DFT results

the reaction CHCHCHCHCHCO* → CHCHCHCHCH* + CO* on Rh(100) was studied in harmonic transition-state theory on optB88-vdW//rev-vdW-DF2 (remark: the same calculation in rev-vdW-DF2 missed its lab check on barriers), where its log10(k1/s⁻¹), forward step, T = 200 °C equals 7.0, its log10(k1/s⁻¹), forward step, T = 300 °C equals 8.2, its log10(k1/s⁻¹), forward step, T = 400 °C equals 9.0 and its log10 of the reverse rate constant in s⁻¹ at 300 °C, per site at unit coverages equals 2.5. the decomposition of chemisorbed or physisorbed SiCl2CH2CHCH2 to surface-bound SiClCH2CHCH2 and Cl on Co/Si-terminated CoSi2(110) was studied in harmonic transition-state theory on optB88-vdW//rev-vdW-DF2 (remark: the same calculation in rev-vdW-DF2 missed its lab check on barriers), where its log10(k1/s⁻¹), forward step, T = 200 °C equals 11.3, its log10(k1/s⁻¹), forward step, T = 300 °C equals 11.6 and its log10(k1/s⁻¹), forward step, T = 400 °C equals 11.7. the dissociation of adsorbed H2O into adsorbed OH and H on CH2CHCH2-precovered Ru(0001) (2.9 CH2CHCH2 per nm²) (periodic surface cell of 1.02 square nanometres) was studied in harmonic transition-state theory on r2SCAN+rVV10//rev-vdW-DF2 (remark: the same calculation in rev-vdW-DF2 missed its lab check on clean surfaces' barriers), where its log10(k1/s⁻¹), forward step, T = 200 °C equals 7.8, its log10(k1/s⁻¹), forward step, T = 300 °C equals 8.6, its log10(k1/s⁻¹), forward step, T = 400 °C equals 9.2 and its log10 of the reverse rate constant in s⁻¹ at 300 °C, per site at unit coverages equals 2.3. Within harmonic transition-state theory on RPBE//rev-vdW-DF2, the reaction Ir(acac)(CO)2* → Ir(CH3C(O)CC(CH3)O)(CO)2* + H* on Ir(111) precovered with 5.0 C2H5 per nm² (1.61 nm² cell, acac: acetylacetonate) (remark: the barrier may be too low, as DFT didn't follow the whole path; DFT didn't follow the whole path; may be too fast, as any rise to the separated fragments isn't counted; the reactant is unbound in this method, so this means little) is found to have a log10(k1/s⁻¹), forward step, T = 200 °C of -4.0, a log10(k1/s⁻¹), forward step, T = 300 °C of -0.8 and a log10(k1/s⁻¹), forward step, T = 400 °C of 1.5. HI* → H* + I* on Si-terminated NbSi2(10-12) with 7.8 F/nm² precoverage (periodic surface cell of 1.53 square nanometres) was studied in harmonic transition-state theory on optB88-vdW//rev-vdW-DF2 (remark: the same calculation in rev-vdW-DF2 missed its lab check on clean surfaces' barriers; the surface itself rearranges; the layer rearranges into a lower form than its reference; the layer has a lower arrangement that the search missed; the barrier may be too high, as the path starts above the reactants' lowest state; counts from the reactant's rearranged layer; the top may be too high, as its layer is in a higher form than the reactant's), where its log10(k1/s⁻¹), forward step, T = 200 °C equals 4.5, its log10(k1/s⁻¹), forward step, T = 300 °C equals 6.0 and its log10(k1/s⁻¹), forward step, T = 400 °C equals 7.0. the reaction Ni(CH2CHCH2)(Cp)* → Ni(CH2CHCH)(Cp)* + H* on Ni-terminated δ-Ni2Si(100) (axes b < a < c) precovered with 1.9 CH2CHCH2 per nm² (periodic surface cell of 1.05 square nanometres) was studied in harmonic transition-state theory on rev-vdW-DF2 (remark: this method missed its lab check on clean surfaces' barriers; the layer rearranges into a higher form than its reference, and a lower one may exist; an adsorbate's ring lies on the surface, and has nearly left its metal; may be too fast, as any rise to the separated fragments isn't counted), where its log10(k1/s⁻¹), forward step, T = 200 °C equals 6.4, its log10(k1/s⁻¹), forward step, T = 300 °C equals 7.6 and its log10(k1/s⁻¹), forward step, T = 400 °C equals 8.4. Within harmonic transition-state theory on rev-vdW-DF2, RuCl2(CO)3* + AlH3* -> RuCl(CO)3* + AlH3Cl* on Al/Ru-terminated RuAl (110) (remark: this method missed its lab check on barriers; a much lower path may exist; the path's real top is probably higher; only an estimate, as no saddle converged) is found to have a 200 °C forward rate constant per site at unit coverages, log10(k/s⁻¹) of -11.0, a 300 °C forward rate constant per site at unit coverages, log10(k/s⁻¹) of -6.8, a 400 °C forward rate constant per site at unit coverages, log10(k/s⁻¹) of -3.8 and a log10 of the reverse rate constant in s⁻¹ at 300 °C, per site at unit coverages of -9.6. the reaction Hf(N(CH3)2)4(NH2)* → Hf(N(CH3)2)3(NH2)* + N(CH3)2* on Hf/N-terminated HfN(100) was studied in harmonic transition-state theory on RPBE//rev-vdW-DF2, where its log10(k1/s⁻¹), forward step, T = 200 °C equals 8.1, its log10(k1/s⁻¹), forward step, T = 300 °C equals 9.1, its log10(k1/s⁻¹), forward step, T = 400 °C equals 9.7 and its log10 of the reverse rate constant in s⁻¹ at 300 °C, per site at unit coverages equals -1.6. the elementary step MoCl5* → MoCl4* + Cl* on Si-terminated MoSi2(112) (tetragonal phase) at an initial Cl* coverage of 4.8 nm⁻² (periodic surface cell of 1.24 square nanometres) was studied in harmonic transition-state theory on r2SCAN+rVV10//rev-vdW-DF2 (remark: the same calculation in rev-vdW-DF2 missed its lab check on clean surfaces' barriers; the surface itself rearranges; the layer rearranges into a higher form than its reference, and a lower one may exist; it may split as it lands; may be too fast, as any rise to the separated fragments isn't counted), where its log10(k1/s⁻¹), forward step, T = 200 °C equals 6.9, its log10(k1/s⁻¹), forward step, T = 300 °C equals 7.9 and its log10(k1/s⁻¹), forward step, T = 400 °C equals 8.7. the reaction Ti(N(CH3)2)3(Cp)* → Ti(N(CH3)2)2(Cp)* + N(CH3)2* on Si-terminated C54-TiSi2(111) precovered with 7.7 CH3 per nm² (periodic surface cell of 1.82 square nanometres) was studied in harmonic transition-state theory on rev-vdW-DF2 (remark: this method missed its lab check on clean surfaces' barriers; the surface itself rearranges; an adsorbed state may be short-lived; the barrier may be too high, as the path starts above the reactants' lowest state; the layer rearranges into a higher form than its reference, and a lower one may exist; may be too fast, as any rise to the separated fragments isn't counted), where its log10(k1/s⁻¹), forward step, T = 200 °C equals -11.6, its log10(k1/s⁻¹), forward step, T = 300 °C equals -7.5 and its log10(k1/s⁻¹), forward step, T = 400 °C equals -4.7. HCOOH(ads) → COOH(ads) + H(ads) on Mo(321) at a F precoverage of 10.8 nm⁻² (periodic surface cell of 1.11 square nanometres) was studied in harmonic transition-state theory on optB88-vdW//rev-vdW-DF2 (remark: the same calculation in rev-vdW-DF2 missed its lab check on clean surfaces' barriers), where its log10(k1/s⁻¹), forward step, T = 200 °C equals 5.0, its log10(k1/s⁻¹), forward step, T = 300 °C equals 6.2 and its log10(k1/s⁻¹), forward step, T = 400 °C equals 7.1. the reaction Al(CH3)2Cl* → Al(CH3)Cl* + CH3* on Al-terminated θ-CuAl2(001) precovered with 2.2 hfac per nm² (1.83 nm² cell, hfac: hexafluoroacetylacetonate) was studied in harmonic transition-state theory on optB88-vdW//rev-vdW-DF2 (remark: the same calculation in rev-vdW-DF2 missed its lab check on clean surfaces' barriers; the layer rearranges into a lower form than its reference; the layer has a lower arrangement that the search missed; counts from the reactant's rearranged layer; the top may be too high, as its layer is in a higher form than the reactant's; the search may have missed a lower arrangement of the layer; may be too fast, as any rise to the separated fragments isn't counted), where its log10(k1/s⁻¹), forward step, T = 200 °C equals 5.9, its log10(k1/s⁻¹), forward step, T = 300 °C equals 7.0 and its log10(k1/s⁻¹), forward step, T = 400 °C equals 7.8. Al(C2H5)Cl(ads) → Al(C2H5)(ads) + Cl(ads) on Al-terminated Ni2Al3(10-11) was studied in harmonic transition-state theory on r2SCAN+rVV10//rev-vdW-DF2 (remark: the same calculation in rev-vdW-DF2 missed its lab check on barriers), where its log10(k1/s⁻¹), forward step, T = 200 °C equals 11.5, its log10(k1/s⁻¹), forward step, T = 300 °C equals 11.6, its log10(k1/s⁻¹), forward step, T = 400 °C equals 11.7 and its log10 of the reverse rate constant in s⁻¹ at 300 °C, per site at unit coverages equals 7.5. Within harmonic transition-state theory on optB88-vdW//rev-vdW-DF2, SiH3N(CH3)2* → SiH2N(CH3)2* + H* on Co/Si-terminated CoSi(100) with 2.6 acac per nm² (1.56 nm² cell, acac: acetylacetonate) (remark: the same calculation in rev-vdW-DF2 missed its lab check on clean surfaces' barriers; it may split as it lands; may be too fast, as any rise to the separated fragments isn't counted) is found to have a log10(k1/s⁻¹), forward step, T = 200 °C of 7.6, a log10(k1/s⁻¹), forward step, T = 300 °C of 8.0 and a log10(k1/s⁻¹), forward step, T = 400 °C of 8.2. the formation of SiH2N(CH3)2* and H* from SiH3N(CH3)2* on the Ni/Si-terminated NiSi(111) slab with PF3 preadsorbed at a surface density of 2.6 nm⁻² (periodic surface cell of 1.16 square nanometres) was studied in harmonic transition-state theory on rev-vdW-DF2 (remark: this method missed its lab check on clean surfaces' barriers; the layer rearranges into a higher form than its reference, and a lower one may exist; an adsorbed state may be short-lived; the saddle has no imaginary mode on a rigid slab; may be too fast, as any rise to the separated fragments isn't counted), where its log10(k1/s⁻¹), forward step, T = 200 °C equals 8.0, its log10(k1/s⁻¹), forward step, T = 300 °C equals 8.8 and its log10(k1/s⁻¹), forward step, T = 400 °C equals 9.4. Within harmonic transition-state theory on rev-vdW-DF2, the reaction Pt(CH2CHCH2)2* + H* → Pt(CH2CHCH2)* + CH3CHCH2* on Si-terminated PtSi(011) (axes b < a < c) precovered with 2.5 H per nm² (periodic surface cell of 1.58 square nanometres) (remark: this method missed its lab check on clean surfaces' barriers; the barrier may be too low, as DFT didn't follow the whole path; DFT didn't follow the whole path; may be too fast, as any rise to the separated fragments isn't counted) is found to have a 200 °C forward rate constant per site at unit coverages, log10(k/s⁻¹) of -4.9, a 300 °C forward rate constant per site at unit coverages, log10(k/s⁻¹) of -1.7 and a 400 °C forward rate constant per site at unit coverages, log10(k/s⁻¹) of 0.5. dissociation of adsorbed Al(CH3CH(CH2)CH3)2(Cp) into Al(CH3CH(CH2)CH3)2 and Cp, both adsorbed, on Al-terminated NiAl(100) was studied in harmonic transition-state theory on rev-vdW-DF2 (remark: this method missed its lab check on barriers; a bond is so stretched that an adsorbate may be little more than its pieces; an adsorbate's ring lies on the surface, and has nearly left its metal; the barrier may be far too high, as the path may not begin at the reactant's lowest pose; the path may not begin at the reactant's pose), where its log10(k1/s⁻¹), forward step, T = 200 °C equals -0.3, its log10(k1/s⁻¹), forward step, T = 300 °C equals 2.1 and its log10(k1/s⁻¹), forward step, T = 400 °C equals 3.7. the reaction COOH* → CO2* + H* on Si/Ti-terminated Ti5Si3(0001) was studied in harmonic transition-state theory on optB88-vdW//rev-vdW-DF2 (remark: the same calculation in rev-vdW-DF2 missed its lab check on barriers; the program warned about an electronic state), where its log10(k1/s⁻¹), forward step, T = 200 °C equals 6.3, its log10(k1/s⁻¹), forward step, T = 300 °C equals 7.5, its log10(k1/s⁻¹), forward step, T = 400 °C equals 8.3 and its log10 of the reverse rate constant in s⁻¹ at 300 °C, per site at unit coverages equals -7.6. the reaction TiCpCl3* → Ti(cyclo[CCHCHCHCH])Cl3* + H* on Al-terminated γ-TiAl(110) precovered with 7.3 Cl per nm² (periodic surface cell of 1.37 square nanometres) was studied in harmonic transition-state theory on RPBE//rev-vdW-DF2 (remark: the surface itself rearranges; may include the slab's own magnetism; the layer rearranges into a lower form than its reference; counts from the reactant's rearranged layer; the top may be too high, as its layer is in a higher form than the reactant's; the search may have missed a lower arrangement of the layer; may include a further rebuilding of the surface; the layer is metastable; may be too fast, as any rise to the separated fragments isn't counted; the reactant is unbound in this method, so this means little), where its log10(k1/s⁻¹), forward step, T = 200 °C equals -10.1, its log10(k1/s⁻¹), forward step, T = 300 °C equals -6.2 and its log10(k1/s⁻¹), forward step, T = 400 °C equals -3.4. the reaction Zr(N(CH3)2)4* → Zr(CH3NCH2)(N(CH3)2)3* + H* on Al-terminated D023-ZrAl3(110) was studied in harmonic transition-state theory on r2SCAN+rVV10//rev-vdW-DF2 (remark: the same calculation in rev-vdW-DF2 missed its lab check on barriers; the barrier may be too low, as DFT didn't follow the whole path), where its log10(k1/s⁻¹), forward step, T = 200 °C equals 5.3, its log10(k1/s⁻¹), forward step, T = 300 °C equals 6.7, its log10(k1/s⁻¹), forward step, T = 400 °C equals 7.6, its log10 of the reverse rate constant in s⁻¹ at 300 °C, per site at unit coverages equals 2.5 and its reactive sticking coefficient at 300 °C (log10) equals 0.0.